Compound & Case & Method & Voronoi atomic spin population ρ [electrons] \\
\hline
elemental silicon & arsenic in an interstitial position ($\mathrm{As_{i}}$), charge 0, spin 1/2, about Cs symmetry, nucleus: Si with 4 Si at 2.36 Å, 5.29 Å from the atom with the most spin, mean of 2 alike & r2SCAN on HSE06 geometries & 0.010 \\